First-principles data

With RPBE, we obtain for H2S on unpassivated, bare Re(0001) (molecularly adsorbed at 0.95 per nm²) (remark: the same calculation in r2SCAN+rVV10 missed its lab check; at best metastable, as a reacted form is lower in r2SCAN+rVV10) an adsorption energy (negative if bound) of -0.49 eV.

With RPBE-D3//r²SCAN+rVV10, we obtain for W(CO)6 adsorbed on silanol-terminated α-quartz SiO2(0001), 9.7 geminal Si–OH nm⁻² (molecularly adsorbed at 0.70 per nm²) (remark: the same calculation in r2SCAN+rVV10 missed its lab check) an adsorption energy (negative if bound) of -0.49 eV.

With ωB97M-V//r²SCAN+rVV10, we obtain for SiF4 on the bare InP(110) surface (molecularly adsorbed at 0.68 per nm²) (remark: the same calculation in r2SCAN+rVV10 missed its lab check) an adsorption energy (negative if bound) of -0.48 eV.

With HSE06-D3//r²SCAN+rVV10, we obtain for SiH2(NHtBu)2 adsorbed on amorphous Si3N4 with 4.3 NH2 and 4.3 NH per nm² (molecularly adsorbed at 0.43 per nm²) (remark: not checked against measurements; one small patch, and a learned potential made the glass; the surface is metastable, as it has a lower form) an adsorption energy (negative if bound) of -1.05 eV.

Calculations on atomic N adsorbed on bare NiSi(010), in the setting Pnma, whose b is the shortest axis (coverage 0.89 per nm²) with RPA@PBEsol//r²SCAN+rVV10 (remark: not checked against measurements; the thin slab distorts; the surface is metastable, as it has a lower form) yield an adsorption energy (negative if bound) of -5.62 eV.

With HSE06-D3//r²SCAN+rVV10, we obtain for AsH3 adsorbed on fluorinated monoclinic ZrO2(-111), with 18.0 F per nm² (coverage 0.75 per nm², intact) (remark: not checked against measurements; the surface is metastable, as it has a lower form; a bond of the surface opens) an adsorption energy (negative if bound) of -0.70 eV.

Calculations on atomic N adsorbed on GaN(0001), with OH on three in four of the top Ga atoms and H2O on the rest (coverage 0.95 per nm²) with ωB97M-V//r²SCAN+rVV10 (remark: not checked against measurements; the slab has an unscreened polarization field; the surface is metastable, as it has a lower form; at best metastable, as a reacted form is lower in r2SCAN+rVV10; a bond of the surface opens) yield an adsorption energy (negative if bound) of -0.85 eV and an adsorption energy (against half a free N2 molecule) of 4.16 eV.

Calculations on AlCl3 on the Si(100)-(2×1):Br surface, one Br on every dimer atom (molecularly adsorbed at 0.85 per nm²) with CCSD(T)-corrected RPA+rSE//r²SCAN+rVV10 (remark: not checked against measurements; counts from the monomer, though the vapour can be largely dimers) yield an adsorption energy (negative if bound) of -0.50 eV.